DFT results

Compound & Space group & Case & Method & Result \\
\hline
Gd1 K1 Se2 & R$\bar{3}$m, No. 166 & - & SevenNet-0 (machine-learned potential) & formation energy -1.79 eV/atom \\
YSeS & Pmmn & 2 + 2 superlattice & r²SCAN & volume 24.3 Å³/atom \\
Bi4 S1 Se1 Te1 & R$\bar{3}$m, No. 166 & (2+2) SL & HISS+SOC & calculated band gap 0.00 eV \\
ScAgCdP2 & P3m1 & - & r²SCAN & hole mass (harmonic mean over directions) 0.199 m_e \\